Q: What does DFT (PBE) give for a sheet of LiOH (P4/nmm) (3 layers thick)?
A: The EA is 0.70 eV.

Q: What does DFT (r2SCAN) give for ZrTiN2 (R-3m)?
A: The average DOS within approximately ±0.4 eV of the Fermi level is 0.396 states/eV per atom.

Q: What does DFT (PBE) give for a neutral vacancy on the nitrogen sublattice in ZnMg₃N (R3̄m) (40-atom host supercell) (remark: doubtful)?
A: The average DOS within approximately ±0.4 eV of the Fermi level is 0.288 states/eV per atom.

Q: What does DFT (PBE) give for the (100) FeB-type ZrGe surface (10.6 Å thin film)?
A: The electron work function is 2.78 eV.

Task: estimate the DFT (PBEsol) result for AgCuIn4 (Cmme).
Answer: lowest ω_opt(Γ) (< 0 if imaginary) 41.60 cm^-1

Q: What does DFT (PBE) give for the (100) AuCsBr₃ perovskite surface (I4/mmm) (15.9 Å thin film)?
A: The ⟨d_NN⟩ is 2.765 Å, the z_max − z_min of the slab's atomic positions is 15.34 Å and the shortest interatomic distance is 2.428 Å.

Task: estimate the RPBE result for CoVSi (Pnma).
Answer: average DOS within approximately ±0.4 eV of the Fermi level 0.735 states/eV per atom

Q: What does revPBE give for a neutral vacancy on the tellurium sublattice (next to 3 Cd and 1 Zn) in ZnCdTe₂ (R3m) (relative to the pure elements, supercell of 28 atoms) (remark: doubtful: it includes the strain energy of another functional's geometry)?
A: The defect formation enthalpy ΔH_f is 1.84 eV.

Task: estimate the DFT (PBEsol) result for the (110) surface of Ga4GeS8 (C2/m) (7.0 Å film) (remark: doubtful: the cells may differ in a second way, such as a distortion that only some of them made, so their differences needn't come from the stated change).
Answer: calculated smallest direct gap 2.008 eV

Task: estimate the DFT (PBEsol) result for the (110) SnPb₄Se₅ surface (I4/mmm) (12.1 Å thin film).
Answer: ionization potential 4.24 eV

Q: What does hybrid DFT (HSE06) give for a sheet of ZrTiSe4 (remark: doubtful: it includes the strain energy of another functional's geometry)?
A: The alloy formation energy referenced to the corresponding TiSe₂ and ZrSe₂ sheets is 24.02 meV atom⁻¹.

Q: What does DFT (PBE) give for Mo₅Ti₂ (C2/m) (remark: doubtful: it includes the strain energy of another functional's geometry)?
A: The formation enthalpy is -0.10 eV per atom.

Task: estimate the DFT (PBE) result for Ga₃AlY₂N₆ (P1) (remark: doubtful: it includes the strain energy of another functional's geometry).
Answer: enthalpy of mixing ΔH_mix from the Cmc21 end members YAl₂N₃ and YGa₂N₃ 1.350 meV atom⁻¹

Task: estimate the DFT (PBEsol) result for a sheet of BiSbSe₃.
Answer: ionization potential 5.63 eV

Task: estimate the DFT (r2SCAN) result for the (010) Sn₈AuPd surface (C222) (17.3 Å thin film) (remark: doubtful: it includes the strain energy of another functional's geometry).
Answer: surface energy per unit area 0.44 J m⁻²

Task: estimate the MACE-MPA-0 (machine-learned potential) result for the (100) alpha-CdSO₄ surface (9.9 Å thin film).
Answer: surface energy per unit area 0.37 J m⁻²